First-principles data

InGeP (P63mc, hexagonal), on the lattice of NaGeP
functional: PBEsol
density of states within about 0.2 eV of the Fermi level: 0.378 states/eV per atom

BaLa2Hg4 (Immm, orthorhombic), on the lattice of BaSr2Hg4
functional: AM05
density of states within about 0.2 eV of the Fermi level: 1.129 states/eV per atom